DFT results

[HSE06 + one-dimensional multiphonon theory] silicon-I, hafnium at an interstitial site, μ_tot(q = +1) = 3 μB, μ_tot(q = 0) = 2 μB (remark: the spin is unsure; from an extrapolated curve; other routes probably dominate; such values missed their lab check badly, and real capture can be far faster): direct non-radiative multiphonon capture cross-section for electrons at 300 K, defect initially in charge state +1 = 8.1e-15 cm², direct non-radiative multiphonon capture cross-section for electrons at 150 K, defect initially in charge state +1 = 3.6e-15 cm², direct non-radiative multiphonon capture cross-section for electrons at 450 K, defect initially in charge state +1 = 1.6e-14 cm², Cn (300 K, direct multiphonon capture, defect charge q = +1 before capture) = 1.7e-07 cm³/s, apparent activation energy for thermally activated electron capture, from σn(T) near 300 K, capture at charge +1 = 0.04 eV
[DD-r²SCAN + one-dimensional multiphonon theory with HSE06 coupling] monoclinic HfO2 (P21/c), Br on O's site, on the O site with 3 Hf neighbours at a mean 2.08 Å, net spin 0 μB at charge +3 and 1 μB at charge +2 (remark: it has rearranged away from the named sites; a lower electronic state was found; one charge is never the lowest (negative U); the host also self-traps holes; the repulsion is overstated; such values missed their lab check badly, and real capture can be far faster): hole capture cross section by direct multiphonon emission at 300 K for the defect in charge state +2 = 5.2e-21 cm²
[r²SCAN + one-dimensional multiphonon theory with HSE06 coupling] α-aluminum oxide (R-3c), cobalt at an interstitial site, μ_tot(q = 0) = 1 μB, μ_tot(q = -1) = 0 μB (remark: one charge is never the lowest (negative U); a lower electronic state was found; depends on where the coupling is taken; such values missed their lab check badly, and real capture can be far faster): direct non-radiative multiphonon capture cross-section for electrons at 300 K, defect initially in charge state 0 = 2.2e-18 cm²
[HSE06 + one-dimensional multiphonon theory] α-gallium nitride, ruthenium at an interstitial site, total spin moment of 1 μB in the +1 charge state and 0 μB in the 0 charge state, with a metastable structure in the +1 charge state (remark: one charge is never the lowest (negative U); the spin is unsure; other routes probably dominate; such values missed their lab check badly, and real capture can be far faster): direct non-radiative multiphonon capture cross-section for electrons at 300 K, defect initially in charge state +1 = 2.8e-15 cm², direct non-radiative multiphonon capture cross-section for electrons at 150 K, defect initially in charge state +1 = 4.4e-15 cm², direct non-radiative multiphonon capture cross-section for electrons at 450 K, defect initially in charge state +1 = 2.3e-15 cm², Cn (300 K, direct multiphonon capture, defect charge q = +1 before capture) = 7.3e-08 cm³/s, apparent activation energy for thermally activated electron capture, from σn(T) near 300 K, capture at charge +1 = -0.01 eV